Computed values

- GaAs, -1% equibiaxial strain in (001): GW (G0W0@PBE) calculated minimum vertical band gap 0.933 eV; vs experiment: unstrained GaAs (ZnS type, F-43m): band gap = 1.35 eV (298 K)
- Si5Ge3Sn2 [R3m], -2.4% uniaxial strain along [0001]: r2SCAN mean atomic volume 23.3 Å³/atom